Calculated properties

a-Si$_{3}$N$_{4}$ with 4.3×10¹⁴ cm⁻² NH$_{2}$ and 4.3×10¹⁴ cm⁻² NH versus a-SiO$_{2}$ with 4.1×10¹⁴ cm⁻² OH, initial uptake of HfCl4 after the inhibitor trimethoxy(propyl)silane (100 Pa; a full layer wherever it stays), precursor partial pressure 10 Pa; transition-state theory on optB88-vdW//r²SCAN+rVV10 (no better than guessing on published processes) (remark: r2SCAN+rVV10 missed its lab check on sticking probabilities; first steps on ideal surfaces, not a film's selectivity; one patch of a glass that a learned potential made; the slab has a lower form; this approach missed its lab check on selectivity; uptake on Si3N4 may be too high); log10 of the relative uptake rate, Si$_{3}$N$_{4}$ vs. SiO$_{2}$, at 150 °C 0.0; log10 of the relative uptake rate, Si$_{3}$N$_{4}$ vs. SiO$_{2}$, at 250 °C 7.7; log10 of the relative uptake rate, Si$_{3}$N$_{4}$ vs. SiO$_{2}$, at 350 °C 7.3